Computed values

- AsGaIn≡As• centre near the interface of Al2O3 on As-terminated In0.5Ga0.5As(001), 1.4 Å into the In0.5Ga0.5As from interface 2, the lower As-terminated (001) face of In0.5Ga0.5As against Al2O3, total charge 0, reaction: As-H + H2O → As-OH + H2: r2SCAN + transition-state theory with a kT/h prefactor (remark: one path at one site in one model; an end point may not be fully relaxed; may include a change elsewhere in the stack; more than one step, with one saddle converged; not checked against measurements) log10 of the zero-point-corrected reverse rate per second (at 125 °C) 7.3, log10 of the zero-point-corrected reverse rate per second (at 400 °C) 9.8
- F-Si(100) surface (2×1, 1 F on each dimer atom), etch step (*Si)2(*SiF)SiF + NF3(g) → (*Si)(*SiF)SiF2 + *Si(NF2) (NF3 breaking the Si-Si back bond), 1.18 nm² cell: HSE06-D3(BJ)//r2SCAN+rVV10 (remark: r2SCAN+rVV10 missed its lab check on barriers; a lower path may exist; other bonds change too) activation barrier (from the adsorbed state) 0.87 eV, transition-state energy (relative to the separated reactants) 0.75 eV, reverse barrier 2.21 eV, overall barrier (largest rise from any state to a later one) 0.87 eV
- 4H-SiC (P63mc), Mg on Si's site next to Si on C's site, 4H polytype, charge +3, spin 1/2, on the quasi-cubic site of C and the quasi-cubic site of Si, about Cs symmetry, nucleus: C with 4 Si at 1.83 to 1.89 Å, 1.83 Å from the atom with the most spin, mean of 2 alike: hybrid DFT (HSE06) isotropic ¹³C hyperfine coupling a 13.9 MHz, axial ¹³C hyperfine coupling b (A∥ = a + 2b) 4.77 MHz, net spin on the atom (in its Voronoi cell) 0.046 electrons, net s spin on the atom (in its PAW sphere) 0.003 electrons, net p spin on the atom (in its PAW sphere) 0.021 electrons
- β-Si3N4, hafnium-oxygen pair (Hf(Si)–O(i)), charge -1, spin 1/2, about C1 symmetry, nucleus: N with 2 Si at 1.68 to 1.69 Å and 1 Hf at 2.02 Å, 2.63 Å from the atom with the most spin: hybrid DFT (HSE06) (remark: this charge is never the stable one) isotropic ¹⁴N hyperfine coupling a 0.84 MHz, axial ¹⁴N hyperfine coupling b (A∥ = a + 2b) 0.64 MHz, quadrupole coupling eQVzz/h of ¹⁴N 1.77 MHz, field-gradient asymmetry η 0.29, net spin on the atom (in its Voronoi cell) 0.007 electrons, net p spin on the atom (in its PAW sphere) 0.005 electrons